DFT-LDA predicts that Lu-doped wurtzite GaN with Lu on 33.3% of cation sites ((0001) thin film under 0% biaxial strain, one quasirandom Ga32Lu16N48 supercell) (remark: not checked against measurements) has an electromechanical coupling factor kt² of 10.9 %. r2SCAN+rVV10 gives wurtzite ZnO with In on 4.17% of the cation sites and compensating vacancies on 2.08% of the cation sites (stress-free, one quasi-random Zn45In2O48 cell) (remark: not checked against measurements) an electromechanical coupling factor kt² of 17.6 %. DFT-LDA predicts that Zn and Ge co-doped wurtzite GaN (16.7% and 16.7% of cation sites, respectively) (zero external stress, random alloy modelled by one Ga32Zn8Ge8N48 SQS) (remark: not checked against measurements) has an electromechanical coupling factor kt² of 1.4 %. DFT (PBEsol) gives Y-doped wurtzite AlN with Y on 8.33% of cation sites ((0001) thin film under 0% biaxial strain, one quasirandom Al44Y4N48 supercell) (remark: the same calculation in r2SCAN+rVV10 missed its lab check) an electromechanical coupling factor kt² of 10.0 %. DFT (PBEsol) predicts that Zn and Hf co-doped wurtzite AlN (8.33% and 8.33% of cation sites, respectively) ((0001) thin film under +1% biaxial strain, one quasirandom Al40Zn4Hf4N48 supercell) (remark: the same calculation in r2SCAN+rVV10 missed its lab check) has an electromechanical coupling factor kt² of 12.7 %. r2SCAN meta-GGA predicts that wurtzite GaN doped with Zn on 18.8% of cation sites and charge-compensated by vacancies on 6.25% of the N sites (zero external stress, random alloy modelled by one Ga39Zn9N45 SQS) (remark: not checked against measurements) has an electromechanical coupling factor kt² of 2.0 %. DFT-LDA predicts that In-doped wurtzite GaN with In on 8.33% of cation sites ((0001) thin film under -3% biaxial strain, one quasirandom Ga44In4N48 supercell) (remark: not checked against measurements) has an electromechanical coupling factor kt² of 0.7 %. r2SCAN+rVV10 gives wurtzite AlN with B on 12.5% of the cation sites and Gd on 12.5% of the cation sites (stress-free, one quasi-random Al36B6Gd6N48 cell) (remark: this method missed its lab check) an electromechanical coupling factor kt² of 7.9 %. r2SCAN meta-GGA gives Sr and Zr co-doped wurtzite GaN (25% and 25% of cation sites, respectively) (zero external stress, random alloy modelled by one Ga24Sr12Zr12N48 SQS) (remark: not checked against measurements) an electromechanical coupling factor kt² of 10.2 %. r2SCAN+rVV10 predicts that Se-doped wurtzite Zn0.67Mg0.33O (2.08% anion substitution) (zero external stress, random alloy modelled by one Zn32Mg16O47Se SQS) (remark: not checked against measurements) has an electromechanical coupling factor kt² of 13.3 %. r2SCAN meta-GGA predicts that Lu-doped wurtzite AlN with Lu on 16.7% of cation sites ((0001) thin film under +1% biaxial strain, one quasirandom Al40Lu8N48 supercell) (remark: the same calculation in r2SCAN+rVV10 missed its lab check) has an electromechanical coupling factor kt² of 13.5 %. r2SCAN+rVV10 predicts that Zn and Zr co-doped wurtzite AlN (12.5% and 12.5% of cation sites, respectively) (zero external stress, random alloy modelled by one Al36Zn6Zr6N48 SQS) (remark: this method missed its lab check) has an electromechanical coupling factor kt² of 12.2 %. r2SCAN meta-GGA predicts that Mg and Ti co-doped wurtzite Al0.75Sc0.25N (8.33% and 8.33% of cation sites, respectively) (zero external stress, random alloy modelled by one Al28Sc12Ti4Mg4N48 SQS) (remark: the same calculation in r2SCAN+rVV10 missed its lab check) has an electromechanical coupling factor kt² of 19.6 %. DFT (PBEsol) predicts that Sr and Si co-doped wurtzite GaN (8.33% and 8.33% of cation sites, respectively) (zero external stress, random alloy modelled by one Ga40Sr4Si4N48 SQS) (remark: not checked against measurements) has an electromechanical coupling factor kt² of 2.5 %. DFT (PBEsol) predicts that Ca and Hf co-doped wurtzite GaN (25% and 25% of cation sites, respectively) (zero external stress, random alloy modelled by one Ga24Ca12Hf12N48 SQS) (remark: not checked against measurements) has an electromechanical coupling factor kt² of 15.7 %. DFT-LDA gives Ca and Zr co-doped wurtzite AlN (16.7% and 16.7% of cation sites, respectively) (zero external stress, random alloy modelled by one Al32Ca8Zr8N48 SQS) (remark: the same calculation in r2SCAN+rVV10 missed its lab check) an electromechanical coupling factor kt² of 14.6 %.